{"compound": "(100)-oriented Cs₂CuF₆ surface", "space_group": "I4/mmm", "system": "terminated by 2 F over Cs₂CuF₂", "method": "DFT (r2SCAN)", "surface formation energy [J m⁻²]": 0.20}
{"compound": "(110)-oriented cubic Pb₂ScTaO₆ surface", "space_group": "Fm3̄m", "system": "terminated by a half-occupied layer of O over Pb₂ScTaO₂, from the bulk band edges", "method": "hybrid DFT (HSE06)", "conduction band minimum below the vacuum level [eV]": 2.88}
{"compound": "NbO(AsO₄)", "space_group": "P4/n", "system": "missing As atom, at the allowed chemical potentials that minimize its formation energy", "method": "r²SCAN with HSE06 band edges", "remark": "further charges may be stable", "E_form at the VBM (q = +3) [eV]": 1.77, "E_form at the VBM (q = +2) [eV]": 2.74, "E_form at the VBM (q = +1) [eV]": 4.86, "E_form at the VBM (q = 0) [eV]": 6.95, "E_form at the VBM (q = -1) [eV]": 9.63, "E_form at the VBM (q = -2) [eV]": 12.47}
{"compound": "wurtzite ZnO", "space_group": "P63mc", "system": "F on O's site next to In on Zn's site", "method": "PBE0", "ε(+2/0) − Ev [eV]": 2.80}
{"compound": "h-BN", "space_group": "P6₃/mmc", "system": "missing B atom adjacent to Be substituting for B", "method": "DFT (r2SCAN)", "remark": "Be_B–v_B(-3) may not be converged; Be_B–v_B can rearrange into a lower defect; v_B can rearrange into a lower defect", "E_bind ((Be_B–v_B)′′′ formed from Be_B′ + v_B′′, positive if bound) [eV]": -1.03}
{"compound": "(101)-oriented Ca₁₀Si₆F surface", "space_group": "I4̄2m", "system": "terminated by Ca over SiF", "method": "DFT (r2SCAN)", "work function φ [eV]": 2.80}
{"compound": "AgZn₃InS₅", "space_group": "P1", "system": "Li substituting for Zn, 1a (0.5, 0.34, 0.01)", "method": "r²SCAN with HSE06 band edges", "remark": "further charges may be stable", "number of singly occupied orbitals in the 0 charge state": 1, "number of singly occupied orbitals in the -1 charge state": 0.00}
{"compound": "(001)-oriented CsCu₅Se₃ surface", "space_group": "Pmma", "system": "terminated by Cs over 2 Se, from the bulk band edges", "method": "DFT (r2SCAN)", "conduction band minimum below the vacuum level [eV]": 1.75}
{"compound": "Ba₃ZnPtO₆", "space_group": "R3̄c", "system": "Zn-on-Pt antisite, at the allowed chemical potentials that minimize its formation energy", "method": "r²SCAN with HSE06 band edges", "remark": "further charges may be stable", "defect formation energy with EF halfway between the VBM and CBM [eV]": -0.03}
{"compound": "Sr₆ScAl(BO₃)₆", "space_group": "R3̄", "system": "La substituting for Sr", "method": "r²SCAN with HSE06 band edges", "remark": "further charges may be stable", "free-to-bound emission linewidth at room temperature (hole capture in charge state 0) [eV]": 0.96}
{"compound": "Sr4Hf3SnO12", "space_group": "P-1", "system": "Sr vacancy, site 2i at 0.5 0.03 0.25, in the growth that favours it most", "method": "r²SCAN with HSE06 band edges", "remark": "further charges may be stable", "E_form at the VBM (q = +3) [eV]": 3.10, "E_form at the VBM (q = +2) [eV]": 3.19, "E_form at the VBM (q = 0) [eV]": 4.65, "E_form at the VBM (q = -1) [eV]": 4.83, "E_form at the VBM (q = -2) [eV]": 6.02}
{"compound": "ordered CuGaSe₀.₅S₁.₅", "space_group": "C2", "system": "Mg substituting for Ga", "method": "hybrid DFT (HSE06)", "ε(0/−1) − Ev [eV]": 0.07, "Ec − ε(0/−1) [eV]": 1.86}
{"compound": "AmIF", "space_group": "P4/nmm", "method": "r²SCAN+rVV10", "electron affinity of the monolayer [eV]": 2.29, "geometric thickness of one layer (without vdW radii) [angstrom]": 6.03, "strain ε of the layer when freed from the bulk [%]": -1.5, "interlayer spacing in the crystal [angstrom]": 8.59, "closest atomic contact between neighboring layers [angstrom]": 4.09}
{"compound": "LaH₂I", "space_group": "R3̄m", "method": "r²SCAN+rVV10", "calculated direct band gap [eV]": 2.96, "calculated band gap with SOC [eV]": 2.54}
{"compound": "(100)-oriented ScRhAu₂ surface", "space_group": "P4/mmm", "system": "terminated by ScAu over RhAu", "method": "DFT (r2SCAN)", "work function φ [eV]": 4.38}
{"compound": "Ca₂Ge₇O₁₆", "space_group": "P4̄b2", "system": "H at an interstitial site", "method": "r²SCAN with HSE06 band edges", "number of singly occupied orbitals in the +1 charge state": 0.00, "number of singly occupied orbitals in the 0 charge state": 1, "number of singly occupied orbitals in the -1 charge state": 0.00}
{"compound": "L12 Mn₃Ge", "system": "dilute Pt impurity", "method": "DFT (r2SCAN)", "remark": "it replaces Ge", "E_sol at the solubility limit [eV]": 0.59, "ΔV on adding the solute [Å³ per solute atom]": 9.5, "solute magnetic moment [μB]": 0.2}
{"compound": "4H-Ge", "system": "B substitutional, 4e Wyckoff site, (x, y, z) = (0, 0, 0.09)", "experiment": "Ge (Fd-3m): defect level above the valence band = 0.01 eV (for B, acceptor ionization energy); Ge (phase not stated): defect level above the valence band = 0.01047 eV (for B, 7 K, acceptor, photoconductivity)", "method": "DD-RSH-CAM", "ε(0/−1) − Ev [eV]": 0.02, "Ec − ε(0/−1) [eV]": 0.49}
{"compound": "A15 Mo₃Al", "space_group": "Pm3̄n", "system": "dilute Cu impurity", "method": "DFT (r2SCAN)", "remark": "it replaces Al; with a chemical potential of -1.03 eV for the replaced atom", "heat of solution with respect to the pure elemental solute [eV]": 0.51}
{"compound": "(101)-oriented Zr₃Te surface", "space_group": "I4̄", "system": "terminated by Te over Zr", "method": "DFT (r2SCAN)", "surface energy γ̄ (mean of top and bottom surfaces) [J m⁻²]": 1.27, "mean tensile surface stress τ (in-plane average) [N/m]": 1.9}
{"compound": "(010)-oriented CdSO₄ surface", "space_group": "Cmcm", "system": "terminated by 2 O over S, from the bulk band edges", "method": "DFT (r2SCAN)", "ionization potential (IP) [eV]": 8.62}
{"compound": "tetragonal BaTiO₃", "space_group": "P4mm", "system": "Co substituting for Ba", "method": "DD-RSH-CAM", "remark": "further charges may be stable; By its imaginary polar vibration the perfect crystal would distort at 0 K, and these numbers are for the undistorted form", "ε(+3/+1) − Ev [eV]": 0.69, "Ec − ε(+3/+1) [eV]": 3.65, "ε(+1/0) − Ev [eV]": 1.17, "Ec − ε(+1/0) [eV]": 3.17}
{"compound": "Ba₂Si", "space_group": "Pnma", "system": "La substituting for Ba, Wyckoff 4c, x = 0.15, y = 0.25, z = 0.58, in the chemical potential limit that most favors the defect", "method": "r²SCAN with HSE06 band edges", "remark": "further charges may be stable; Its formation energy is below zero at every Fermi level, so either the crystal takes up this defect in bulk, or a competing phase that would limit it isn't listed", "defect formation energy with EF halfway between the VBM and CBM [eV]": -0.25}
{"compound": "CuCdAlTe₃", "space_group": "Cm", "system": "F substituting for Te, at (0.83, 0, 0.61) on Wyckoff site 2a, growth optimized to form this defect", "method": "r²SCAN+rVV10 with HSE06 band edges", "defect formation energy with EF halfway between the VBM and CBM [eV]": 2.42}